PBEsol predicts that a (010) slab of AuCuSn2 (Imm2) (15.7 Å thick film) has a mean distance to the closest neighbouring atom of 2.635 angstrom, a height difference between the highest and lowest nuclei in the film of 15.47 angstrom and a shortest interatomic distance of 2.452 angstrom. PBE gives Mg2ZnO3 (P-3m1) a computed largest gap near EF of 2.344 eV and a computed E_gap (HOMO-LUMO) of 2.344 eV. PBE predicts that a (001) slab of C38-type manganese aluminum germanide (17.5 Å thick film) has a net spin moment of 0.68 μB/atom. PBEsol gives a neutral missing Ge atom (site 3 of 3) in ordered Si0.25Ge0.75 (P-6m2) (Si-rich limit, 32-atom supercell) (remark: doubtful) a defect formation energy of 2.24 eV. PET-OMAD-S (machine-learned potential) predicts that Ta2NbGe6 (C222) (remark: without LO-TO splitting) has a top zone-centre optical mode of 255 cm^-1. r²SCAN gives a (0001) slab of scandium sesquioxide (Sc2O3) (R-3c) (7.2 Å thick film) an ionization energy of 8.72 eV. HSE06@PBE gives MgCdIn3AlO8 (R3m) a computed bandgap of 3.17 eV. rSCAN predicts that the (0001) surface of hcp Co (P63/mmc) (12.1 Å film) has an average DOS within approximately ±0.2 eV of the Fermi level of 0.566 states/eV per atom, a spin polarisation of the electronic states near the Fermi level of -54.37 % and a highest spin moment of any atom of 1.975 Bohr magnetons. HSE06 predicts that a (110) slab of Cs2Ga2Br3Cl3 (Fmm2) (15.0 Å thick film) has a computed minimum direct energy gap of 1.831 eV. PBE predicts that Sn2Si3CGe4 (Imm2) has an a of 3.903 angstrom, a unit-cell parameter b of 3.977 angstrom, a cell length c of 28.34 angstrom, a density of 4.711 g/cm3, a mean distance to the closest neighbouring atom of 2.366 angstrom and a shortest interatomic distance of 2.134 angstrom. LDA gives InGa2AlS6 (R3) (remark: doubtful: it includes the strain energy of another functional's geometry) a formation energy of -0.86 eV/atom. revTPSS gives Sc3InAlN5 (Imm2) a me* of 0.32 mₑ. r²SCAN predicts that the (010) surface of In2Al2N3P (Cm) (5.3 Å film) has a surface energy of 1.23 J m⁻². r²SCAN gives a (001) slab of rock-salt carborundum (Fm-3m) (16.2 Å thick film) a vacuum work function of 4.62 eV. Experiment gives SiC (alpha, P63mc) a work function of 4.6 eV (300 K). PBE gives Fe12Pt2SiGe (I4/mmm) a density of 9.804 g/cm3, a mean distance to the closest neighbouring atom of 2.522 angstrom, an a of 5.326 angstrom, a cell length c of 13.87 angstrom, an average bond length from Ge to its 12 closest atoms of 2.570 angstrom and an average bond length from Si to its 12 closest atoms of 2.544 angstrom. PBE gives ordered Sn1.5Ge1.5N4 (R3) a computed largest gap near EF of 0.462 eV and a computed E_gap (HOMO-LUMO) of 0.462 eV. PBEsol predicts that a neutral missing C atom (next to 1 Hf and 5 Ti) in Hf2Ti4C3N3 (Cm) (supercell size: 36 atoms, reference: pure elements) has a defect formation energy of 0.81 eV. PBE+D3(BJ) predicts that a Si-on-N substitution in BAlNP (R3m) (1-in-7 replacement) has a computed largest gap near EF of 0.927 eV and a computed E_gap (HOMO-LUMO) of 0.000 eV. PBE gives a (100) slab of Ti2Ni2GeSi (Pmn21) (5.5 Å thick film) (remark: doubtful: it includes the strain energy of another functional's geometry) a surface energy of 2.39 J m⁻². r²SCAN gives a Fe-on-Ga substitution (4-fold site) in Ga2Al2N3As (P3m1) (1-in-8 replacement) an average DOS within approximately ±0.4 eV of the Fermi level of 0.155 states/eV per atom, a spin polarisation of the electronic states near the Fermi level of -53.58 %, a total spin moment ms of the cell of 3.864 Bohr magnetons and a highest spin moment of any atom of 3.427 Bohr magnetons. PBE predicts that Fe substituting for Pt in PtCo2Ni (P3m1) (25% Fe) has an average DOS within approximately ±0.4 eV of the Fermi level of 0.941 states/eV per atom, a spin polarisation of the electronic states near the Fermi level of -57.70 %, a total spin moment ms of the cell of 19.93 Bohr magnetons and a highest spin moment of any atom of 2.698 Bohr magnetons. PBEsol gives α-quartz-type beryllium difluoride a formation energy of -3.26 eV/atom. Experiment gives BeF2 (P3121) a formation enthalpy of -1026.8 kJ/mol (quartz type, 298 K). r2SCAN+rVV10 predicts that NiCu2Li (P4/mmm) has an average DOS within approximately ±0.4 eV of the Fermi level of 0.455 states/eV per atom. LDA gives an atomically thin sheet of HfTaSe4 (C2/m) (N = 2 layers) a cleavage energy Ecl of 0.35 J m⁻².